| compound | symmetry | system | method | remark | result |
|---|---|---|---|---|---|
| bare rutile TiO2(110) | - | etch step *Ti + *OH + HF(g) → *Ti-F + H2O(g) (HF turning OH into H2O; once the site has reacted with 1 HF), 1.15 nm² cell | ωB97M-V//r2SCAN+rVV10 | not checked against measurements; a better way to the gas may need less; sensitive to the slab's thickness | product desorption energy 1.75 eV |
| one Re atom on free-standing monolayer 1T-SnS2 with one S vacancy in the upper face | - | where it lands from below | r2SCAN+rVV10 | the spin state depends on the k-mesh | m_Hirshfeld(Re) 1.39 μ_B; net spin moment 3 μ_B |
| amorphous SiO2 containing one OH for every six silicon atoms (simulated as Si36O75H6) | - | reaction Si-OH + CH3OH → Si-OCH3 + H2O of one molecule with one Si-OH bond, single site chosen for low TS energy, bond length: 1.61 Å, attacked Si coordination: 4 O, leaving O coordination: 1 H + 1 Si, bond angle at that O: 120° | PBE0-D3(BJ) on r2SCAN+rVV10 geometries | barely checked against measurements; the glass is a bond-switching model; probably about 0.2 eV too low, to judge by coupled cluster on molecules | ΔE‡ (relative to the separated gas molecule and glass) 0.59 eV; activation energy relative to the molecule's lowest-energy state next to the bond 0.93 eV |
| gas-phase reaction Ni(CH2CHCH2)2 + CH3CH2OH → Ni(CH2CHCH2)(CH3CH2O) + CH3CHCH2 | - | - | PW6B95-D3(BJ)//ωB97X-D3(BJ) | the same calculation in ωB97M-V missed its lab check on transition metals' reaction enthalpies | enthalpy of reaction at 298 K 59.8 kJ mol⁻¹ |
| trigonal Al3Ni2 | P-3m1 | one B atom captured by the Al monovacancy, B at V_Al, lowest-energy of the inequivalent Al sites, CN = 6 Ni + 6 Al, E_f of V_Al included, μ_B from α-rhombohedral B, μ_Al from pure Al | r2SCAN+rVV10 on rescaled r2SCAN geometries | not checked against measurements | E_sol (no ZPE) 2.07 eV |
| amorphous oxide of Ga and Zn in the atomic ratio 5:1 | - | Ga atom (neighbours O at 1.78, 1.86, 1.89 and 1.95 Å; nearest metal Zn at 3.11 Å; 4.55 Å from the defect) at an O vacancy (charge +1; the missing O was bonded to 3 Ga; nearest metals Ga at 1.5 Å, Ga at 1.7 Å, Ga at 3.0 Å, Ga at 3.2 Å and Ga at 3.6 Å) | HSE06 on r2SCAN geometries | a learned potential made the glass; this form is never the stable one in HSE06 | s-orbital spin population in the atom's PAW sphere 0.001 electrons; p contribution to the atom's net spin in its projector augmented-wave (PAW) sphere 0.002 electrons; on-site d spin population (PAW sphere) 0.001 electrons |
| amorphous phase of In-Ga-Zn-O with 3:1:2 cation stoichiometry | - | O atom (bonded to 2 In and 2 Zn; 3.29 Å from the defect) at an O vacancy (charge 0; the missing O was bonded to 3 In and 1 Ga; nearest metals In at 1.9 Å, In at 2.1 Å, In at 2.3 Å, Ga at 2.9 Å and Zn at 3.3 Å) | HSE06 on r2SCAN geometries | such values missed their lab check; a learned potential made the glass | C_Q (e²qQ/h) of ¹⁷O 2.68 MHz |
| a shorted capacitor of wurtzite AlN (0001) between Ru(0001) electrodes | - | 8 cation planes thick, hcp Ru strained to fit the film, abrupt single-domain model, with 1/3 N removed for each outermost cation at its top interface, polarized toward the top interface | PBEsol on r2SCAN+rVV10 geometries | not checked against measurements; a band edge may be pinned at the Fermi level | electric field across the film thickness (negative when opposing the polarisation) -12.6 MV/cm |
| F⁻ attack on the Si-N bond of SiF2-NH in the SiF2NH(SiH2NH)3 ring, a silicon nitride cluster model, in water | - | 3 additional explicit water molecules, 1 M etchant, associative pathway, not the lowest path found | ωB97M-V/SMD//B3LYP-D4 | this method missed its lab check; ωB97M-V's Si-N barriers are far below those from measured etch rates | Gibbs energy of activation at 25 °C taken as the largest increase from the reactants or any preceding minimum 66.4 kJ mol⁻¹ |
| Ge-Si bond oxidation intermediate of Ge(OH)3-SiH3 (cluster model of SiGe) with H2SO5 in aqueous solution | - | 3 further explicit waters, etchant at 1 mol/L, its parts already together, multistep oxidation; at this point: with the bond broken and nothing in its place | ωB97M-V/SMD//B3LYP-D4 | - | IAO charge on the central Ge atom 0.92 e; intrinsic atomic orbital (IAO) charge of the departing silicon 1.00 e |
| HCl* to Cl* + H* step over Al-terminated D023 ZrAl3(110) | - | - | harmonic transition-state theory on RPBE//rev-vdW-DF2 | - | lg(k_fwd/s⁻¹) at 200 °C 10.3; lg(k_fwd/s⁻¹) at 300 °C 10.5; lg(k_fwd/s⁻¹) at 400 °C 10.7; 300 °C reverse rate constant per site at unit coverages, log10(k/s⁻¹) -2.6; log10 of the reactive sticking coefficient at 300 °C -3.0 |
| fluorinated (110) face of rutile-phase GeO2 with, per square nanometer, 5.6 terminal and 5.6 bridging fluorine atoms and an additional 1.9 adsorbed HF | - | removal of one surface atom as H2O(g), 1.07 nm² slab cell | r2SCAN+rVV10 | not checked against measurements; an upper bound; sensitive to the slab's thickness | ΔE_removal at the most favorable site found, with any ligands drawn from the surface 2.19 eV |
| Ga2O3 (amorphous) | - | Ga atom (bonded to 4 O; 3.93 Å from the defect) at interstitial H (charge -1; as a hydroxyl; nearest metals Ga at 2.5 Å, Ga at 2.6 Å, Ga at 2.9 Å, Ga at 3.2 Å and Ga at 3.2 Å) | r²SCAN | not checked against measurements; a learned potential made the glass; it may ionize in a larger cell; metals trap two of the electrons; without the cell's charged background, about 0.2 eV higher per unit of positive charge; with the core hole its sign may differ | ΔE_B(Ga 1s, initial state) with respect to the pristine-film Ga average -0.08 eV; initial-state contribution to the Ga 1s binding energy shift, referenced to the same atom with no defect present 0.05 eV |
| cubic Y2O3 | - | H_i-Si_Y complex, q = +2, 6-fold coordinated Y site, host Y–O bond lengths 2.25–2.33 Å | r²SCAN | such values missed their lab check | initial-state chemical shift of the oxygen 1s binding energy for one atom 3.8 Å from the centre of the defect, referenced to the perfect lattice 0.49 eV; initial-state chemical shift of the oxygen 1s binding energy for one atom 3.9 Å from the centre of the defect, referenced to the perfect lattice 0.52 eV; initial-state chemical shift of the oxygen 1s binding energy for one atom 4.0 Å from the centre of the defect, referenced to the perfect lattice -0.12 eV |
| NH2/IrO2(110) adsorption system with a bare substrate | - | molecularly adsorbed at 0.83 per nm² | RPBE | the same calculation in r2SCAN+rVV10 missed its lab check; the thin slab distorts | E_slab+ads − E_slab − E_ads,free -2.66 eV |
| SiGe (F-43m) at 6.25% Mn occupancy of the Ge site (1.5×10²¹ Mn atoms per cm³) | - | chemically ordered alloy, periodic neutral impurities, r2SCAN lattice of the undoped host, spin-orbit coupling neglected | HSE06 on r2SCAN geometries | not checked against measurements | calculated undoped host band gap 1.091 eV |
| isolated Zn adatom on Rh(111) at an A step (square microfacet) | - | - | r2SCAN+rVV10 | the slab's magnetism may be an artefact | adsorption energy difference between the foot of the step and the terrace (step minus terrace, negative if the step is favored) -0.935 eV |
| cubic ScAl3 | Pm-3m | L12, balanced biaxial stretching of the (100) plane (equal strains), normal direction free to relax | PBEsol | not checked against measurements; in r2SCAN an instability sets in before the peak | ideal biaxial strength (first maximum of the true stress) 11.4 GPa; biaxial ε_eng at σ_peak 9.6 % |
| gas-phase dissociative electron attachment e⁻ + SiF3(iPr-amd) → SiF3⁻ + iPr-amd | - | iPr-amd: N,N'-diisopropylacetamidinato | ωB97M-V//ωB97X-D3(BJ) | not checked against measurements | minimum energy thermochemically required for the reaction at 0 K 2.32 eV |
| bare Si0.5Ge0.5(100)-p(2×2) with asymmetric dimers | - | one impact of a neutral 50 eV Ar atom, incident along the normal, aimed at a point 0.1 Å from the highest atom, which is Ge, on a line that passes 0.09 Å from Ge at the top and 1.84 Å from Ge 1.7 Å below the top, slab at 0 K, depths below the host's highest atom, negative above it | r2SCAN molecular dynamics | one trajectory, not a mean | projectile–nearest-atom separation at 33.7 fs 3.05 Å; projectile–nearest-atom separation at 47.3 fs 4.13 Å |
| a free-standing (001) film of 6 cation layers cut from monoclinic (P21/c) Hf0.5Zr0.5O2 | - | Hf and Zr in alternate planes, 2×1 cell, bare, doped with 2 Sc for Hf and 1 O vacancy per 53 Å² cell, dopants in the middle layers | r2SCAN+rVV10 | not checked against measurements; the k-mesh can miss a band edge | ionisation energy at the face with the higher vacuum level before doping 7.52 eV; ionisation energy at the face with the lower vacuum level before doping 7.34 eV; EA of the face with the higher vacuum level before doping 3.93 eV; EA of the face with the lower vacuum level before doping 3.75 eV; calculated band gap (counting any surface states) 3.6 eV |
| monoclinic HfO2 | - | Y_Hf-W_Hf complex, energetically preferred configuration in each charge state | HSE06 | not checked against measurements | Ω_rel at q = 0 2.0 Å3 |
| amorphous phase of In-Ga-Zn-O with 3:1:1 cation stoichiometry | - | Zn atom (bonded to 4 O; 2.24 Å from the defect) at an O vacancy holding one H (charge -1; as H on metal; the missing O was bonded to 2 In and 2 Zn; nearest metals Zn at 1.7 Å, In at 1.9 Å, Zn at 2.2 Å, In at 2.4 Å and Zn at 3.3 Å) | r²SCAN | not checked against measurements; a learned potential made the glass; it may ionize in a larger cell; metals trap two of the electrons, and in HSE06 such forms are almost never as stable as charge +1; without the cell's charged background, about 0.2 eV higher per unit of positive charge; with the core hole its sign may differ | ΔE_B(Zn 1s, initial state) with respect to the pristine-film Zn average 0.23 eV; initial-state contribution to the Zn 1s binding energy shift, referenced to the same atom with no defect present -0.10 eV |
| a free-standing (001) film of 6 cation layers cut from polar orthorhombic (Pca21) ZrO2 | - | polar axis c, 1×2 cell, with 2 × (OH⁻ added on the positive face and H⁺ added on the negative face), doped with 1 Nb for Zr and 1 N for O per 53 Å² cell, dopants in the outermost cation layer at the polarization's positive face | one-shot HSE06 on r2SCAN+rVV10 orbitals and geometries | not checked against measurements; includes a lasting rearrangement of the host | Nb incorporation energy from monoclinic NbON with monoclinic ZrO2 formed -0.629 eV per Nb |